- gaseous TeCl(NH2)⁻, doublet, anion of: amidochlorotellurium: ωB97X-D3(BJ) Hirshfeld charge on Te -0.14 e, Hirshfeld charge on Cl -0.63 e, total Hirshfeld charge of the coordinated NH2 group -0.23 e, Hirshfeld spin on Te 0.75, Hirshfeld spin on Cl 0.08, Hirshfeld spin density on the amido ligand 0.17
- gaseous Te(iPr)Cl, name: chloro(isopropyl)tellurium: ωB97X-D3(BJ) Hirshfeld charge on Te 0.17 e, Hirshfeld charge of the iPr ligand -0.01 e, Hirshfeld charge on Cl -0.16 e
- gaseous TeMe(NHMe)⁻, doublet, anion of: methyl(methylamido)tellurium: ωB97X-D3(BJ) (remark: the ion is at best metastable) Hirshfeld charge on Te -0.38 e, q_Hirshfeld(CH₃) -0.19 e, Hirshfeld charge on the methylamido ligand -0.43 e, Hirshfeld spin on Te 0.47, Hirshfeld-partitioned spin population of the methyl fragment 0.03, Hirshfeld spin population on the methylamido ligand 0.50
- gaseous TeEtCl⁺, doublet, cation of: chloro(ethyl)tellurium: ωB97X-D3(BJ) Hirshfeld charge on Te 0.73 e, Hirshfeld charge of the ethyl ligand 0.20 e, Hirshfeld charge on Cl 0.07 e, Hirshfeld spin on Te 0.81, Hirshfeld spin population of the C2H5 ligand 0.06, Hirshfeld spin on Cl 0.13
- gaseous TeCl4⁻, doublet, anion of: tellurium tetrachloride: ωB97X-D3(BJ) Hirshfeld charge on Te 0.40 e, Hirshfeld charge per Cl atom -0.35 e, Hirshfeld spin on Te 0.58, per-atom Cl Hirshfeld spin population 0.11
- gaseous Te(OMe)2, name: dimethoxotellurium: ωB97X-D3(BJ) Hirshfeld charge on Te 0.34 e, stockholder (Hirshfeld) charge per MeO ligand -0.17 e
- gaseous TeEt2⁻, doublet, in loosely held pieces, anion of: diethyltellurium: ωB97X-D3(BJ) (remark: the ion is at best metastable) Hirshfeld charge on Te -0.65 e, Hirshfeld spin on Te 0.00
- gaseous Te(tBu)F⁻, doublet, anion of: (tert-butyl)fluorotellurium: ωB97X-D3(BJ) Hirshfeld charge on Te -0.21 e, Hirshfeld partial charge of the t-Bu group -0.32 e, Hirshfeld charge on F -0.47 e, Hirshfeld spin on Te 0.74, Hirshfeld spin population on the tert-butyl ligand 0.07, Hirshfeld spin on F 0.19